{"compound": "substitutional Sb at the Al site 4.1 Å below the Al/Co-terminated CoAl(110) surface", "method": "RPBE on rescaled rev-vdW-DF2 geometries", "remark": "the same calculation in rev-vdW-DF2 missed its lab check on pure metals", "formation energy of substitutional Sb at the Al site relative to SbH₃(g) − 3/2 H₂(g) and Al(s) [eV]": 1.10}